crystal	symmetry	system	method	remark	result
GaAs	F-43m, no. 216	ordered alloy with B on 1 of 8 Ga sites, cell formula Ga<sub>7</sub>BAs<sub>8</sub>, SG F-43m, charge 0, tensile axis [111], other σ<sub>ij</sub> = 0	HSE06 on r2SCAN geometries	not checked against measurements; a rough estimate, from a coarse k-mesh; the structure may change to another form before the highest stress; the functionals may not fail in the same way; earlier instabilities weren't tested	theoretical tensile strength (estimated at the strain of the r2SCAN stress peak) 11.3 GPa
the reaction MoF5* → MoF4* + F* on Si-terminated Mo3Si(110) precovered with 8.9 Si per nm²	-	1.35 nm² cell	harmonic transition-state theory on RPBE//rev-vdW-DF2	may be too fast, as any rise to the separated fragments isn't counted	decadic logarithm of the forward rate coefficient in s⁻¹ at 200 °C 12.0; decadic logarithm of the forward rate coefficient in s⁻¹ at 300 °C 12.3; decadic logarithm of the forward rate coefficient in s⁻¹ at 400 °C 12.4; base-10 logarithm of the reactive sticking coefficient at 300 °C -0.4
β-ZrF<sub>4</sub>(100) with one ZrF<sub>4</sub> adunit	-	reaction Zr(NMe2)3* + F* + Ga(NMe2)3(g) → Zr(NMe2)4* + GaF(NMe2)2(g) at the added Zr atom (originally bonded to 6 F), 1.54 nm^2 surface supercell	HSE06-D3(BJ)//r2SCAN+rVV10	not checked against measurements; a state may be metastable	energy change on ligand uptake 0.95 eV
β-Ga<sub>2</sub>O<sub>3</sub>	-	complex formed by a carbon substitutional on oxygen and a beryllium substitutional on gallium, charge +1, O position with CN 3 and d(O–Ga) = 1.84–1.94 Å, plus Ga position with CN 4 and d(Ga–O) = 1.84–1.87 Å	r2SCAN	-	atoms-in-molecules (AIM) charge of one oxygen atom 3.0 Å from the defect's center -1.30 e; atoms-in-molecules (AIM) charge of one oxygen atom 3.4 Å from the defect's center -1.30 e; atoms-in-molecules (AIM) charge of one gallium atom 3.5 Å from the defect's center 1.99 e; atoms-in-molecules (AIM) charge of one oxygen atom 3.6 Å from the defect's center -1.30 e; average Bader charge of 2 O atoms 3.7 Å from the defect center -1.29 e; atoms-in-molecules (AIM) charge of one gallium atom 3.8 Å from the defect's center 1.92 e
(0001)-oriented wurtzite Al<sub>0.67</sub>Sc<sub>0.33</sub>N between shorted (111)-oriented platinum electrodes	-	8 cation planes thick, ordered alloy with zigzag chains of the rarer cation, fcc Pt strained to fit the film, abrupt single-domain model, polarized from bottom to top, with one added H atom in the layer of cation plane 7 from the bottom, one per 55 Å², neutral cell	spin-polarized r2SCAN+rVV10 on geometries relaxed without spin	not checked against measurements	added-H formation energy with H<sub>2</sub> at 0 K as reference, no corrections 0.22 eV
the transition state for diffusion of N into the Co/Si-terminated CoSi(100) surface	-	1.3 N atoms/nm², between its most stable site up to 2.15 Å deep and that 2.15 to 4.3 Å deep	rev-vdW-DF2	-	height h of N above the top atoms of the bare surface -2.28 Å; closest nitrogen–silicon contact distance 1.72 Å; closest nitrogen–cobalt contact distance 1.79 Å; Bader net atomic charge Q(N) -1.72 e
O vacancy near the interface of an Al<sub>2</sub>O<sub>3</sub> and SiO<sub>2</sub> bilayer on Si(001), Al<sub>2</sub>O<sub>3</sub> outermost	-	2.2 Å deep in a-SiO<sub>2</sub> beyond interface no. 3 (second interface of SiO<sub>2</sub> with Al<sub>2</sub>O<sub>3</sub>), 1 Al and 1 Si around the site	HSE06	one site in one model; a metastable level; this method missed its lab check; includes rebonding	configuration-coordinate difference ΔQ between the +2 and +1 charge states 13.8 amu^½ Å
amorphous Ru<sub>36</sub>Ta<sub>24</sub>C<sub>40</sub> (a-Ru<sub>36</sub>Ta<sub>24</sub>C<sub>40</sub>)	-	quenched from the melt	r2SCAN on PBEsol geometries	some light atoms bonded to each other; a learned potential made the glass	total DOS per atom at the Fermi energy 0.44 states/(eV atom)
surface-fluorinated α-Al<sub>2</sub>O<sub>3</sub>(0001), 15.3 F nm⁻²	-	ligand transfer F* + AlCl2(CH3) → Cl* + AlFCl(CH3), which hands Cl to a top Al atom (originally bonded to 3 O and 3 F), 1.37 nm^2 surface supercell	HSE06-D3(BJ)//r2SCAN+rVV10	not checked against measurements; a surface atom is also pulled from its site	reaction energy from the separated reactants to the adsorbed products, before desorption 0.72 eV
Be-substituted rocksalt CaO (8 Be_Ca per 16-f.u. cell)	-	P1, one SQS, σ<sub>ij</sub> = 0, pseudocubic frame with a ≤ b ≤ c	PBEsol	not checked against measurements; the rock-salt cell is probably only metastable; the rock-salt cell is partly reconstructed	a 4.448 Å; lattice parameter b 4.523 Å; cell parameter along the c axis 4.707 Å; volume per formula unit 23.64 Å³; largest deviation of α, β or γ from 90° 2.8 °
In-doped ZnSe (F-43m, 3.4×10²⁰ cm⁻³, 1.56% of Zn sites substituted)	-	non-SOC calculation, ordered array of neutral impurities, host at its undoped r2SCAN lattice constants	r2SCAN	the same calculation in HSE06 missed its lab check	calculated band gap change of the undoped host at the same electron concentration in a jellium background -0.008 eV; optical gap widening in a charged cell of the undoped host with as many extra electrons and a uniform positive background 0.947 eV; electron optical mass in the jellium-doped pure host at equal carrier density 0.300 m_e; unscreened free-carrier plasma energy of the undoped crystal with as many electrons and a uniform neutralising background 1.26 eV
bare AlN(11-20)	-	reaction SiH2Cl2(g) → SiH2Cl* + Cl* (dissociative adsorption; SiH2Cl goes to the N atom and Cl to the Al atom) at two bonded surface atoms (bare Al and bare N), slab area 1.07 nm² per cell	RPBE//r2SCAN+rVV10	not checked against measurements	energy of adsorption of the unreacted species (exothermic taken as negative) -1.32 eV; ΔE from reactants at infinite separation to product -1.66 eV
one additional O atom incorporated in an amorphous NbN matrix	-	ensemble average over cells	r2SCAN	not checked against measurements; a most stable site has a host atom moved to another place, and a lower one may have been missed; a cell of the glass isn't fully settled; a learned potential made the glass	zero-point correction to the solution energy at the most stable site (from triplet O2 gas) 0.03 eV
reaction Rh(MeCp)(chd)* → Rh(chd)* + (MeCp)* on Rh(111) precovered with 7.6 O per nm²	-	1.57 nm² cell, chd: 1,3-cyclohexadiene	optB88-vdW//rev-vdW-DF2	the same calculation in rev-vdW-DF2 missed its lab check on clean surfaces' barriers; includes a transfer of charge that depends on the cell, and is probably overstated; the layer has a lower arrangement that the search missed; the search may have missed a lower arrangement of the layer	energy barrier for the surface reaction from the adsorbed initial state 0.97 eV
Si-Si bond oxidation by H<sub>2</sub>SO<sub>5</sub> in water (silicon cluster model SiH<sub>2</sub>(OH)-SiH<sub>3</sub>)	-	stepwise oxidation mechanism, with 3 additional explicit waters, etchant as a preformed complex at 1 M	LC-ωPBE-D3(BJ)/SMD//B3LYP-D4	this method missed its lab check	reactant-complex free energy at 25 °C, referenced to the free reactants 15.4 kJ mol⁻¹; Gibbs free energy difference ΔG at 25 °C of transition state 1 (Si-O formation accompanied by H transfer) with respect to the sum of the isolated reactants 61.7 kJ mol⁻¹; ΔG of the adduct intermediate with respect to the separate reactants at 25 °C 46.4 kJ mol⁻¹; Gibbs free energy change from the free reactants to the second transition state (Si–O bond forms as the Si–Si and O–O bonds break, with 2 hydrogen transfers) at 25 °C 103.7 kJ mol⁻¹; ΔG(separated reactants → product complex) at 25 °C -517.2 kJ mol⁻¹
amorphous In-Ga-Zn oxide (In:Ga:Zn = 1:2:1)	-	Ga atom (bonded to 4 O; 3.60 Å from the defect) at an O vacancy holding one H (charge +1; as H on metal; the missing O was bonded to 1 In and 2 Ga; nearest metals Ga at 1.6 Å, Ga at 2.8 Å, In at 2.8 Å, In at 2.9 Å and Zn at 3.2 Å)	LAK on r2SCAN geometries	such values missed their lab check; a learned potential made the glass	⁷¹Ga quadrupolar coupling constant C_Q 31.8 MHz
cubic IrAl	Pm-3m, no. 221	vacancy-mediated migration of rhodium, replacing iridium, with an iridium-site vacancy as its partner	r2SCAN	-	QTAIM (Bader) net atomic charge of Rh at the saddle point -1.93 e; m_Rh at the TS 0 Bohr magnetons; saddle-point relaxation volume 1.9 Å³; minimum Rh-Al distance at the transition state 2.32 Å; minimum Rh-Ir distance at the transition state 2.91 Å
supported Re_4 cluster on bare GaN(10-10)	-	best structure from the search, no reaction with the substrate	r2SCAN+rVV10	this method missed its lab check	formation energy per metal atom (reference: bulk metal) 2.89 eV; E<sub>b</sub>/n relative to isolated gas-phase atoms (positive = bound) 5.07 eV
alpha-quartz GeO2	P3121	vacancy of O next to a vacancy of O, charge +2	r2SCAN	the vacancy's electrons may be shared out unevenly	atoms-in-molecules (AIM) charge of one germanium atom 0.9 Å from the defect's center 1.38 e; average Bader charge of 2 O atoms 2.4 Å from the defect center -1.25 e; average Bader charge of 2 O atoms 3.0 Å from the defect center -1.26 e; atoms-in-molecules (AIM) charge of one oxygen atom 3.8 Å from the defect's center -1.25 e; average Bader charge of 2 O atoms 3.9 Å from the defect center -1.23 e; atoms-in-molecules (AIM) charge of one germanium atom 4.3 Å from the defect's center 2.49 e
hexagonal NbN	P-6m2, no. 187	vacancy-mediated migration of gallium, replacing niobium, with a niobium-site vacancy as its partner	r2SCAN	this method missed its lab check	E<sub>a</sub> for diffusion at constant c<sub>v</sub> 2.09 eV
Ge atom dissolved interstitially in amorphous Ru<sub>72</sub>B<sub>28</sub>	-	starting positions at the largest voids, after relaxation, mean over sites	r2SCAN	not checked against measurements; a learned potential made the glass	insertion energy relative to bulk Ge 0.30 eV
a single Cr adatom on Fe(100)	-	-	transition-state theory on r2SCAN+rVV10 with RPBE's prefactor	this method missed its lab check on barriers; functionals disagree on its spin; the prefactor is assumed, and may be tenfold off	k<sub>ex</sub> per path, adatom ↔ surface atom (T = 25 °C) 0.0021 s⁻¹; k<sub>ex</sub> per path, adatom ↔ surface atom (T = 100 °C) 2.2 s⁻¹; k<sub>ex</sub> per path, adatom ↔ surface atom (T = 250 °C) 5700 s⁻¹; k<sub>ex</sub> per path, adatom ↔ surface atom (T = 400 °C) 450000 s⁻¹
MgZn3Se4	P-43m	Pd on Mg's site, an ordered alloy	r2SCAN	this charge state isn't settled	nearest-neighbour distance d<sub>NN</sub> of Pd (neighbour: Se), charge +1 2.51 Å; Pd dopant offset from the lattice site at q = +1 0.00 Å
amorphous 2:1:3 indium-gallium-zinc oxide	-	O atom (bonded to 4 Zn at 1.86 to 2.14 Å), quenched sample no. 3, free of defects	HSE06 on r2SCAN geometries	such values missed their lab check; a learned potential made the glass	C_Q(¹⁷O) 2.46 MHz
Zn(OH)(H<sub>2</sub>O)<sub>2</sub>-OZn(OH)(H<sub>2</sub>O)<sub>2</sub> dissolved in water	-	prior to attack on the bond marked by the dash	B3LYP-D4/C-PCM	-	Zn–O(leaving group) distance 2.000 Å
monoclinic HfO2	P21/c	Mg on Hf's site next to interstitial H, net spin 0 μB at charge +1 and 1 μB at charge 0	HISS	one charge is never the lowest (negative U); from an extrapolated curve; such values missed their lab check	reorganisation energy λ for q = +1, starting at the q = 0 equilibrium geometry 3.53 eV; reorganisation energy λ for q = 0, starting at the q = +1 equilibrium geometry 4.76 eV
wurtzite AlN with In on 8.33% of the cation sites and Gd on 8.33% of the cation sites	-	stress-free, one quasi-random Al40In4Gd4N48 cell	r2SCAN+rVV10	not checked against measurements	lattice constant a 3.199 Å; unit-cell edge c 5.105 Å
gas-phase dissociative ionization e⁻ + SiI(NMe2)2 → SiI(NMe2) + NMe2⁺ (rearranged) + 2 e⁻	-	-	r2SCAN-D4//ωB97X-D3(BJ)	not checked against measurements	thermochemical threshold at 0 K 8.03 eV
Ta–Pb pair (neutral atoms, isolated)	-	lowest electronic state found, positive when Pb carries the partial positive charge	scalar-relativistic r2SCAN	-	dipole moment at a separation of 0.45 Å -2.61 D; dipole moment at a separation of 0.5 Å -2.50 D; dipole moment at a separation of 0.6 Å -3.75 D; dipole moment at a separation of 0.7 Å -5.95 D; dipole moment at a separation of 0.8 Å -5.24 D; dipole moment at a separation of 0.9 Å -5.21 D
adsorbed SiHCl<sub>3</sub> on tetragonal MoSi<sub>2</sub>(112) (Si termination, 5.6 I/nm² preadsorbed)	-	cell cross-section 1.24 nm^2	optB88-vdW//rev-vdW-DF2	the same calculation in rev-vdW-DF2 missed its lab check on clean surfaces; the surface itself rearranges; the search may have missed a lower arrangement of the layer	adsorption energy E<sub>ads</sub> (negative = bound) -0.45 eV; ΔΔE_ads vs. clean surface (positive = weaker binding) 0.05 eV
amorphous 3:1:2 indium-gallium-zinc oxide	-	O atom (bonded to 2 In and 1 Ga; 3.81 Å from the defect) at interstitial H (charge -1; as a hydroxyl; nearest metals Ga at 2.4 Å, Ga at 2.5 Å, In at 2.6 Å, In at 2.7 Å and Zn at 3.2 Å)	LAK on r2SCAN geometries	such values missed their lab check; a learned potential made the glass; it may ionize in a larger cell; metals trap two of the electrons, and in HSE06 such forms are almost never as stable as charge +1	C_Q(¹⁷O) 3.71 MHz
CH<sub>3</sub>CHCH* → CH<sub>3</sub>CCH* + H*, Al/Cu-terminated η2-CuAl(001), axes b < c < a	-	-	optB88-vdW//rev-vdW-DF2	the same calculation in rev-vdW-DF2 missed its lab check	energy barrier for the surface reaction from the adsorbed initial state 0.95 eV